Computed values

Formula, Symmetry, System, Theory, Remark, "Activation energy for P-vacancy-mediated diffusion at equilibrium under Mo-rich conditions, referenced to the most stable site [eV]", "Equilibrium activation energy for diffusion by the P vacancy mechanism, relative to its most stable site (P-rich limit) [eV]"
molybdenum phosphide, "P-6m2, #187", "bismuth impurity atoms dissolved, element-rich limits at μ_i = μ_i(pure element) or where a vacancy formation energy reaches zero, other compounds neglected", RPBE on r2SCAN geometries, the same calculation in r2SCAN missed its lab check, 3.81, 5.11